Calculated properties

compound; system; method; remark; result
Si(100)(2×1)-Cl, one Cl atop each dimer atom; "etch step (*Si)GeCl3 → *SiCl + GeCl2(g) (GeCl2 leaving; once the site has reacted with 2 Cl2; Ge in place of the reacting Si atom), cell area 1.18 nm²"; transition-state theory on RPBE//r²SCAN+rVV10; "r2SCAN+rVV10 missed its lab check on barriers; includes the strain of a crowded layer"; "log10 of the rate constant (s⁻¹) from an intermediate at 25 °C 6.2; log10 of the rate constant (s⁻¹) from an intermediate at 250 °C 9.0; log10 of the rate constant (s⁻¹) from an intermediate at 600 °C 10.5"
otherwise H-terminated Si(001)-(2×1) with rebonded SB steps; "reaction Si2H6(g) → SiH3* + SiH3* (dissociative adsorption; SiH3 goes to the Si atom and SiH3 to the Ge atom) at two neighbouring rebonded atoms at a step's foot (bare Si and bare Ge), surface supercell of 4.73 nm²"; transition-state theory on rev-vdW-DF2//r²SCAN+rVV10; r2SCAN+rVV10 missed its lab check on barriers; "log10(k/s⁻¹) from the adsorbed state at 800 °C 10.5; log10(k/s⁻¹) from the adsorbed state at 1000 °C 10.7"
otherwise bare Si₀.₇₅Ge₀.₂₅(001)-2×1; reaction H* + H* → H2(g) (recombinative desorption) at neighbouring atoms of two dimers in one row (Si-H and Si-H), surface supercell of 2.41 nm²; transition-state theory on r²SCAN+rVV10; "this method missed its lab check on barriers; one random arrangement of the alloy"; "log10 of the rate coefficient for crossing the barrier, in s⁻¹, at 400 °C -1.2; log10 of the rate coefficient for crossing the barrier, in s⁻¹, at 600 °C 2.1; log10 of the rate coefficient for crossing the barrier, in s⁻¹, at 800 °C 4.2; log10 of the rate coefficient for crossing the barrier, in s⁻¹, at 1000 °C 5.7"
N-adatom 2×2 surface of Al₀.₂₅Ga₀.₇₅N(0001), covered with H; "reaction Mg(C5H5)2(g) + H* → MgC5H5* + C5H6(g) (exchange with a surface group; the molecule's C atom bonds to the surface group's H atom, and the rest of the molecule stays on the surface) at a surface N adatom, surface supercell of 1.04 nm²"; transition-state theory on r²SCAN+rVV10; "not checked against measurements; a higher saddle may lie on the way; one random arrangement of the alloy; the products lie above the transition state; the saddle covers only a later part of the step"; "log10 of the rate constant in s⁻¹ from the start of the path at 700 °C 6.3; log10 of the rate constant in s⁻¹ from the start of the path at 900 °C 7.4; log10 of the rate constant in s⁻¹ from the start of the path at 1100 °C 8.2"
otherwise clean Ge(001)-2×1 at ε∥ = −3.0%; "reaction BH2* → BH* + H* (decomposition of an adsorbed fragment; the group's H moves to a surface Ge atom that is two bonds from its site, and its B atom bonds to a surface Ge atom that is bonded to its site) at the two atoms of one dimer (Ge-BH2 and Ge-H), surface supercell of 2.41 nm²"; transition-state theory on rev-vdW-DF2//r²SCAN+rVV10; "r2SCAN+rVV10 missed its lab check on barriers; the surface rearranged as it relaxed"; "log10 of the rate coefficient for crossing the barrier, in s⁻¹, at 300 °C 0.4; log10 of the rate coefficient for crossing the barrier, in s⁻¹, at 400 °C 2.3; log10 of the rate coefficient for crossing the barrier, in s⁻¹, at 500 °C 3.7"
otherwise H-covered GaN(0001); "reaction CH3* + H* → CH2* + H2(g) (elimination from an adsorbed fragment; the group's H leaves with the other site's H) at two neighbouring top atoms (Ga-CH3 and Ga-H), H on three top atoms in four, 1.05 nm² cell"; transition-state theory on ωB97M-V//r²SCAN+rVV10; not checked against measurements; "log10 of the rate coefficient for crossing the barrier, in s⁻¹, at 700 °C -1.5; log10 of the rate coefficient for crossing the barrier, in s⁻¹, at 900 °C 0.8; log10 of the rate coefficient for crossing the barrier, in s⁻¹, at 1100 °C 2.4"
otherwise H-covered 4H-SiC(000-1) with bilayer steps; reaction F* + H* → HF(g) (recombinative desorption) at an atom of a step's edge and a top atom bonded to it (Si-F and C-H), 2.62 nm² cell; transition-state theory on rev-vdW-DF2//r²SCAN+rVV10; "r2SCAN+rVV10 missed its lab check on barriers; the products lie above the transition state; the saddle may be that of another motion"; "log10 of the rate coefficient for crossing the barrier, in s⁻¹, at 1100 °C 0.4; log10 of the rate coefficient for crossing the barrier, in s⁻¹, at 1350 °C 2.5; log10 of the rate coefficient for crossing the barrier, in s⁻¹, at 1600 °C 4.1"
α-cristobalite SiO2(101) with 4.9 single silanols per nm²; etch step (*O)3Si(OH) + HF(g) + H2O(g) → (*O)2SiF(OH) + *OH + H2O(g) (HF breaking the Si-O back bond, with H2O as the proton's relay), 1.63 nm² cell; transition-state theory on RPBE//r²SCAN+rVV10; "r2SCAN+rVV10 missed its lab check on barriers; the products lie above the transition state"; "log10(k/s⁻¹) from the adsorbed state at 25 °C -12.0; log10(k/s⁻¹) from the adsorbed state at 250 °C -2.0; log10(k/s⁻¹) from the adsorbed state at 600 °C 3.3"